The (100) surface of tantalum tin selenide Ta$_2$SnSe$_4$ (space group Imm2, No. 44) (3.4 Å film) was studied in PBEsol (remark: doubtful), where its density of states within about 0.2 eV of the Fermi energy equals 0.684 states/eV per atom. Within PBEsol, InGa2AlO6 (space group C2/c) is found to have a volume per atom of 11.0 Å³ per atom. Within HSE06, a neutral interstitial carbon atom in Mg$_5$Ca$_2$As$_3$N$_2$ (space group I4/mmm, No. 139) (24-atom cell) is found to have a density of states within about 0.4 eV of the Fermi energy of 0.004 states/eV per atom. The neutral yttrium vacancy in yttrium silver aluminum germanide Y$_3$AgAl$_3$Ge$_2$ (space group P31m, No. 157) (27-atom cell) was studied in r2SCAN, where its average displacement of first-nearest-neighbor atoms away from the defect site equals -0.042 Å and its maximum host-atom displacement equals 0.308 Å. Cd substituting for Zn (site 2 of 2) in Cu13Zn3 (space group P-6m2) (1 in 9) was studied in HISS, where its density of states within about 0.4 eV of the Fermi energy equals 0.198 states/eV per atom. Neutral antisite chromium on the platinum sublattice in CrMn$_2$Pt intermetallic (space group P4/mmm, No. 123) (32-atom cell) was studied in r2SCAN (remark: doubtful), where its average displacement of first-nearest-neighbor atoms away from the defect site equals -0.020 Å and its maximum host-atom displacement equals 0.047 Å. Within PBEsol, the calcium zirconium niobium oxide CaZrNb$_2$O$_8$ (space group I$\bar{4}$m2, No. 119) is found to have a hole eff. mass (directional harmonic avg.) of 1.608 mₑ, a shear modulus (VRH average) of 40.83 GPa, a polycrystalline Young's modulus (Hill) of 111.7 GPa, a second-order elastic constant C$_{11}$ of 237.7 GPa, a second-order elastic constant C$_{12}$ of 73.19 GPa and a second-order elastic constant C$_{13}$ of 90.27 GPa. Hg$_2$Mg$_2$SeTe$_3$ (space group Pm, No. 6) was studied in vdW-DF3-opt2, where its volume per atom equals 33.0 Å³ per atom.